Simulation summary

* tetragonal B1 Re1 Si1 (I4mm, #107): hybrid DFT (HSE06) calculated bandgap energy 0.00 eV
* monoclinic Ga1 Ru3 (C2/m, #12): DFT-LDA average volume per atom 13.2 Å³/atom